Crystal; System; Theory; Remark; Result
InGaZnO₄ (amorphous, 6.9 surface OH per nm²); "surface Zn atom (bonded to 4 O; 2.6 Å below the adsorbate-free surface's top heavy atom) beside intact adsorbed (3-dimethylaminopropyl)dimethylindium, adsorbed at a surface density of 0.86 × 10¹⁴ per cm²"; r2SCAN+rVV10; "one small patch, and a learned potential made the glass; the surface is metastable, as it has a lower form; partly dissociated, with a bond stretched by over 18%; a bond of the surface opens"; "min. Zn-O bond distance 1.88 Å; max. Zn-O bond distance 2.02 Å"
(0001)-oriented wurtzite-phase ZnO, surface-hydroxylated to 5.6 bridging OH groups/nm²; "surface Zn atom (bonded to 3 O, and to O of the adsorbate; 1.5 Å below the adsorbate-free surface's top heavy atom) beside the adsorbed product of the step O-ZnMe* + H2O → O-Zn(OH)* + CH4 (earlier: ZnMe2 binds at O-H and loses Me as CH4), adsorbed at a surface density of 0.92 × 10¹⁴ per cm²"; r2SCAN+rVV10; "the slab has an unscreened polarization field; the product may have lower forms"; "min. Zn-O bond distance 1.93 Å; max. Zn-O bond distance 1.96 Å; length of the Zn-O bond to the adsorbed species 2.03 Å"